Calculated properties

We ran vdW-DF on Li4Zn2SiGeO8 in Pm and found that its V/N is 11.3 Å³ per atom.
When the (100) face of tetragonal TiNbO<sub>4</sub> in I-4m2 (7.9 Å film) is calculated with DFT-PBE, the E<sub>surf</sub> is 0.55 J/m².
In experiments on bulk MgO (Fm-3m), the band gap is 7.67 eV (ground-state structure, not zinc-blende; at Γ). We ran DFT-HSE06 on the (10-10) face of B4 magnesium oxide (5.7 Å film) and found that its calculated bandgap energy is 4.40 eV.
We ran PBE+D3(BJ) on an arsenic-on-tellurium substitution (As<sub>Te</sub>) in hexagonal WSeTe in P6<sub>3</sub>mc (1 in 8) and found that its cell length a is 3.381 Å, its c lattice constant is 13.06 Å, its ⟨d⟩ from the doped site to its 3 NNs is 2.556 Å and its relative variation of the volume per atom is -1.703 %.
We ran PET-OMat-S (machine-learned potential) on monoclinic VMoCo<sub>3</sub>Ni in C2 and found that its bulk modulus K is 210 GPa.
We ran MACE-MPA-0 (machine-learned potential) on a neutral oxygen interstitial defect (O<sub>i</sub>) in cubic Ta (tantalum) in Im-3m (32-atom cell, from the pure elements) and found that its formation energy E<sub>f</sub> is -2.72 eV.
When the (0001) face of Na3As-type rubidium arsenide in P6<sub>3</sub>/mmc (5.4 Å film) is calculated with WC (remark: doubtful: it includes the strain energy of another functional's geometry), the E<sub>surf</sub> is 0.30 J/m².
When rhombohedral PbSnSe<sub>2</sub>Te in R3m is calculated with rev-vdW-DF2, the D(E) averaged from about 0.2 eV below to about 0.2 eV above E<sub>F</sub> is 0.345 states/eV per atom.
When the (010) face of monoclinic hafnia (5.2 Å film) is calculated with RPBE, the E<sub>vac</sub> − E<sub>VBM</sub> is 3.69 eV.
Experimentally, TiO2 (anatase, I41/amd) has an ionisation energy of 7.3 eV (valence band maximum relative to vacuum). We ran DFT-HSE06 on the (10-11) face of trigonal TiO<sub>2</sub> (titanium dioxide) in P3<sub>1</sub>21 (7.8 Å film) and found that its E<sub>vac</sub> − E<sub>VBM</sub> is 8.94 eV.
When rhombohedral In<sub>2</sub>AlGaO<sub>6</sub> in R3 is calculated with RPBE+D3, the ΔE<sub>f</sub> is -1.85 eV/atom.
We ran DFT-PBE on BaSrPt2Sb6 in Amm2 and found that its V/N is 28.2 Å³ per atom.
When monoclinic HfSn<sub>2</sub>GeO<sub>8</sub> in P2/m is calculated with MACE-MPA-0 (machine-learned potential), the modulus of rigidity (Hill average) is 95.57 GPa, the Young's modulus (Voigt–Reuss–Hill average) is 245.0 GPa, the max. Γ phonon freq. (computed cell) is 734.6 cm⁻¹ and the ΔH<sub>mix</sub> relative to HfSn<sub>3</sub>O<sub>8</sub> (P2/m) and HfGe<sub>3</sub>O<sub>8</sub> (P2/m) is 19.76 meV per atom.
We ran HSE06@PBE on a sheet of 2H-WTe2 in P63/mmc (1 layer) and found that its E<sub>vac</sub> − E<sub>VBM</sub> is 4.76 eV.
When tetragonal SiGeO<sub>4</sub> in I4<sub>1</sub>md is calculated with DFT-PBE (remark: doubtful: it includes the strain energy of another functional's geometry), the ΔE<sub>f</sub> is -2.03 eV/atom.
We ran DFT-PBEsol on trigonal FeNiTe<sub>2</sub> in P-3m1 and found that its cell length a is 3.891 Å, its c lattice constant is 5.213 Å, its mass density is 8.982 g/cm^3, its average nearest-neighbor distance is 2.576 Å and its shortest interatomic distance d<sub>min</sub> is 2.566 Å.
When monoclinic Ta<sub>3</sub>NbTi<sub>2</sub>C<sub>6</sub> in Pm is calculated with DFT-PBE, the D(E) averaged from about 0.4 eV below to about 0.4 eV above E<sub>F</sub> is 0.321 states/eV per atom.
We ran PBE+D3(BJ) on ZrMo3Se3Te5 in Pm and found that its cell length a is 6.391 Å, its lattice parameter b is 3.361 Å, its c lattice constant is 13.05 Å, its mass density is 7.476 g/cm^3, its average nearest-neighbor distance is 2.647 Å and its cell angle beta (conventional cell) is 96.41 deg.
In the lab, K (bcc, Im-3m) shows a mean surface energy of 0.149 J/m². When the (001) face of cubic K (potassium) in Im-3m (15.6 Å film) is calculated with PET-OMat-S (machine-learned potential), the E<sub>surf</sub> is 0.08 J/m².
When Fe substituting for Mo in a sheet of MoS2 (25% Fe) is calculated with rSCAN, the electron affinity is 5.34 eV.
We ran WC on a (110)-oriented slab of AuIn<sub>2</sub> (about 9 Å thick, with Cd for the outermost Au) and found that its D(E) averaged from about 0.2 eV below to about 0.2 eV above E<sub>F</sub> is 0.444 states/eV per atom.
We ran DFT (LDA) on a 2D sheet of monoclinic NiPS<sub>3</sub> (nickel phosphorus trisulfide) in C2/m (1 layer) (remark: not the ground state) and found that its total magnetic moment per atom is 0.33 μB per atom.
When a neutral zinc vacancy defect (v<sub>Zn</sub>) in hexagonal HgZnTe<sub>2</sub> in P6<sub>3</sub>mc (32-atom cell) is calculated with DFT-r2SCAN, the calculated largest eigenvalue gap in the neighborhood of the Fermi level is 0.528 eV and the calculated energy gap between occupied and unoccupied states is 0.000 eV.
We ran DFT-PBE on orthorhombic PtAuSn<sub>8</sub> in C222 and found that its cell length a is 6.639 Å, its lattice parameter b is 11.76 Å, its c lattice constant is 6.565 Å, its mass density is 8.693 g/cm^3, its average nearest-neighbor distance is 2.843 Å and its shortest interatomic distance d<sub>min</sub> is 2.828 Å.
We ran DFT (LDA) on a neutral oxygen interstitial defect (O<sub>i</sub>) in rhombohedral Pb<sub>2</sub>SeTe in R-3m (28-atom cell, from the pure elements) (remark: doubtful: it includes the strain energy of another functional's geometry) and found that its formation energy E<sub>f</sub> is -1.00 eV.
We ran BLYP on the (11-20) face of rhombohedral AuAg<sub>3</sub> in R-3m (4.3 Å film) and found that its work function is 4.02 eV.
When InGa2Al2Sb5 in R3m is calculated with DFT-PBE, the ΔE<sub>f</sub> is -0.14 eV/atom.
When trigonal B<sub>6</sub>N<sub>3</sub>AsP<sub>2</sub> in P31m is calculated with DFT-PBE, the ΔE<sub>f</sub> is -0.13 eV/atom.
We ran DFT-PBEsol on the (010) face of orthorhombic HfTiN in Cmmm (14.9 Å film) and found that its D(E) averaged from about 0.2 eV below to about 0.2 eV above E<sub>F</sub> is 0.759 states/eV per atom.
When a selenium-on-chlorine substitution (Se<sub>Cl</sub>) (site 1 of 2) in orthorhombic Na<sub>4</sub>Cl<sub>3</sub>Br in Immm (under -0.75% of biaxial strain in the (100) plane, 16.7% Se) is calculated with DFT-PBE, the cell length a is 5.736 Å, the lattice parameter b is 5.900 Å, the c lattice constant is 11.45 Å, the ⟨d⟩ from the doped site to its 6 NNs is 2.954 Å and the relative variation of the volume per atom is 1.637 %.
When NiAs-type titanium monosulfide is calculated with DFT (LDA), the D(E) averaged from about 0.4 eV below to about 0.4 eV above E<sub>F</sub> is 0.549 states/eV per atom.
We ran DFT-r2SCAN on a nitrogen-on-oxygen substitution (N<sub>O</sub>) (next to 2 Ta) in monoclinic TaNbO<sub>5</sub> in Pm (1 in 20) and found that its cell length a is 3.841 Å, its lattice parameter b is 3.856 Å, its c lattice constant is 6.858 Å, its ⟨d⟩ from the doped site to its 2 NNs is 1.989 Å and its relative variation of the volume per atom is 0.138 %.